Computed values

We ran optB88-vdW//rev-vdW-DF2 on *CH₃CH₂OH → *CH₃CH₂O + *H on CH₃*-precovered Ru(0001), 5.9 CH₃* nm⁻² (cell cross-section 1.02 nm^2) (remark: the same calculation in rev-vdW-DF2 missed its lab check on clean surfaces' barriers; it binds differently on the clean surface) and found that its TS energy shift, covered minus clean surface, gas-referenced is 0.07 eV.
When *CH₃CH₂OH → *CH₃CH₂O + *H on C₆H₆*-precovered Mo(110), 1.7 C₆H₆* nm⁻² (cell cross-section 1.75 nm^2) is calculated with r²SCAN+rVV10//rev-vdW-DF2 (remark: the same calculation in rev-vdW-DF2 missed its lab check on clean surfaces' barriers; the clean surface's cell may differ in width), the TS energy shift, covered minus clean surface, gas-referenced is 0.07 eV.
When the decomposition of CH₃CH₂OH* into CH₃CH₂O* and H* over Ir(111) with MeCp preadsorbed at 1.9 × 10¹⁴ cm⁻² (cell cross-section 1.61 nm^2) is calculated with rev-vdW-DF2 (remark: this method missed its lab check on clean surfaces' barriers; it binds differently on the clean surface; the clean surface's cell may differ in width), the TS energy shift, covered minus clean surface, gas-referenced is 0.08 eV.